Computed values

When RhIr2Zn8 (Immm) is calculated with r²SCAN, the electric field gradient V_zz at Rh is 3.17 ×10²¹ V/m² and the EFG asymmetry (Rh) is 0.78.
When Ba2PdCu (#160) is calculated with r²SCAN+rVV10, the electric field gradient V_zz at Pd is 9.42 ×10²¹ V/m², the EFG asymmetry (Pd) is 0.00, the Pd NQCC (absolute value) is 150 MHz, the highest pure quadrupole resonance frequency of palladium is 45.1 MHz, the electric field gradient V_zz at Cu is 6.70 ×10²¹ V/m² and the EFG asymmetry (Cu) is 0.00.
We ran r²SCAN+rVV10 on C12H8AgF6N6P (P-1) and found that its electric field gradient V_zz at Ag is 18.0 ×10²¹ V/m², its EFG asymmetry (Ag) is 0.95, its electric field gradient V_zz at P is -0.31 ×10²¹ V/m² and its EFG asymmetry (P) is 0.09.
When Co4Al3Si (#123) is calculated with r²SCAN, the electric field gradient V_zz at Si is -0.94 ×10²¹ V/m² and the EFG asymmetry (Si) is 0.00.
When SrMoCoP2 (#119) is calculated with r²SCAN, the electric field gradient V_zz at P is 3.38 ×10²¹ V/m² and the EFG asymmetry (P) is 0.59.
We ran r²SCAN on CoPt5Sb (#123) and found that its electric field gradient V_zz at Co is 0.84 ×10²¹ V/m², its EFG asymmetry (Co) is 0.24, its Co NQCC (absolute value) is 8.54 MHz, its highest pure quadrupole resonance frequency of cobalt is 1.82 MHz, its electric field gradient V_zz at Sb is -3.91 ×10²¹ V/m² and its EFG asymmetry (Sb) is 0.07.
When Au10Ga2Bi (#2) is calculated with r²SCAN, the electric field gradient V_zz at Bi is -22.4 ×10²¹ V/m², the EFG asymmetry (Bi) is 0.59, the Bi NQCC (absolute value) is 228 MHz and the highest pure quadrupole resonance frequency of bismuth is 36.9 MHz.
We ran r²SCAN on LuRhIn (#62) and found that its electric field gradient V_zz at In is -10.4 ×10²¹ V/m², its EFG asymmetry (In) is 0.36, its In NQCC (absolute value) is 195 MHz and its highest pure quadrupole resonance frequency of indium is 32.1 MHz.
When ScRh2Ge (#139) is calculated with r²SCAN, the electric field gradient V_zz at Ge is -0.39 ×10²¹ V/m², the EFG asymmetry (Ge) is 0.00, the Ge NQCC (absolute value) is 1.87 MHz and the highest pure quadrupole resonance frequency of germanium is 0.311 MHz.
We ran r²SCAN+rVV10 on C5H4INO (#33) and found that its electric field gradient V_zz at O is 14.5 ×10²¹ V/m², its EFG asymmetry (O) is 0.41, its O NQCC (absolute value) is 8.98 MHz, its highest pure quadrupole resonance frequency of oxygen is 2.61 MHz, its electric field gradient V_zz at N is -8.04 ×10²¹ V/m² and its EFG asymmetry (N) is 0.09.
We ran r²SCAN on FeNi3 (#187) and found that its electric field gradient V_zz at Fe is 2.53 ×10²¹ V/m² and its EFG asymmetry (Fe) is 0.00.
When KScS2 (#166) is calculated with r²SCAN, the electric field gradient V_zz at K is -2.71 ×10²¹ V/m², the EFG asymmetry (K) is 0.00, the K NQCC (absolute value) is 3.94 MHz, the highest pure quadrupole resonance frequency of potassium is 1.97 MHz, the electric field gradient V_zz at Sc is 0.56 ×10²¹ V/m² and the EFG asymmetry (Sc) is 0.00.
We ran r²SCAN+U on BiCrSbO6 (#102) and found that its electric field gradient V_zz at Bi is 14.6 ×10²¹ V/m², its EFG asymmetry (Bi) is 0.22, its Bi NQCC (absolute value) is 149 MHz, its highest pure quadrupole resonance frequency of bismuth is 24.7 MHz, its electric field gradient V_zz at Cr is 1.01 ×10²¹ V/m² and its EFG asymmetry (Cr) is 0.93.
We ran r²SCAN on DyZnPO (#166) and found that its electric field gradient V_zz at Zn is 3.64 ×10²¹ V/m², its EFG asymmetry (Zn) is 0.00, its Zn NQCC (absolute value) is 10.7 MHz, its highest pure quadrupole resonance frequency of zinc is 3.22 MHz, its electric field gradient V_zz at P is 0.81 ×10²¹ V/m² and its EFG asymmetry (P) is 0.00.
We ran r²SCAN on NdGa (Cmcm) and found that its electric field gradient V_zz at Ga is -2.74 ×10²¹ V/m², its EFG asymmetry (Ga) is 0.89, its Ga NQCC (absolute value) is 11.3 MHz and its highest pure quadrupole resonance frequency of gallium is 6.36 MHz.
When Nb5Ru4Si4 (#87) is calculated with r²SCAN, the electric field gradient V_zz at Ru is 3.64 ×10²¹ V/m², the EFG asymmetry (Ru) is 0.30, the Ru NQCC (absolute value) is 40.5 MHz, the highest pure quadrupole resonance frequency of ruthenium is 11.9 MHz, the electric field gradient V_zz at Si is 1.30 ×10²¹ V/m² and the EFG asymmetry (Si) is 0.21.